compound; symmetry; method; result
monoclinic Cs3PmAc2Se6; C2/m; r2SCAN+rVV10 shifted to the HSE06 gap; "n(589 nm, E ⊥ ab) 2.26; n_b(589 nm) 2.36; refractive index for 589 nm light polarised parallel to the a-axis 2.36"
tetragonal YBiO4; I41/a; r2SCAN; "average Bader volume of Y 11.9 Å^3; average Bader volume of Bi 13.5 Å^3; average Bader volume of O 13.4 Å^3"
rhombohedral LuAg3Cl6; R-3; r2SCAN+rVV10; heat of formation -1.43 eV per atom
HoCoGe2; Cmcm; r2SCAN; "Ho-5d N(E_F) per eV per Ho atom 0.42; Co-3d N(E_F) per eV per Co atom 0.69; Ge-4s N(E_F) per eV per Ge atom 0.029; Ge-4p N(E_F) per eV per Ge atom 0.19"
hexagonal Ca5Ir19Si12; P-62m; r2SCAN; "density of states at the Fermi level with spin-orbit coupling 0.32 per eV per atom; cohesion energy calculated with SO coupling 6.08 eV per atom"
monoclinic CuSi2P3; Cc; r2SCAN; "modulus of rigidity 66.3 GPa; modulus of elasticity 164 GPa; Poisson ratio 0.24; ρ 3.30 g cm⁻³; B 105 GPa; universal anisotropy 0.43"
monoclinic Cu3O2(BO3); P21/c; r2SCAN; average electron effective mass 7.10 m_e
triclinic C9H6AuClN3PS3; P-1; r2SCAN+SOC; "spin splitting of the valence band 0.00 meV; spin-splitting coefficient α_VB 0.00 eV Å; conduction-band spin splitting 0.00 meV; coefficient α of the linear-in-k spin splitting in the conduction band 0.00 eV Å"